Computed values

optB88-vdW//rev-vdW-DF2 gives atomic O adsorbed on Ru(0001) precovered with 1.3 dmbd per nm² (1.59 nm² cell, dmbd: 2,3-dimethylbutadiene) (remark: the same calculation in rev-vdW-DF2 missed its lab check on clean surfaces; the clean surface's cell may differ in width) a coverage-induced change in adsorption energy from the clean surface (positive if weaker) of -0.07 eV.